DFT results

perovskite NdRhO₃ by r2SCAN => rms displacement of Nd along the a axis at 298 K 0.065 Å, Nd rms displacement from equilibrium along b, ⟨u_b²⟩^(1/2), at 298 K 0.068 Å, 298 K rms displacement ⟨u_c²⟩^(1/2) of neodymium atoms 0.070 Å, rms displacement of Rh along the a axis at 298 K 0.054 Å, Rh rms displacement from equilibrium along b, ⟨u_b²⟩^(1/2), at 298 K 0.054 Å, 298 K rms displacement ⟨u_c²⟩^(1/2) of rhodium atoms 0.057 Å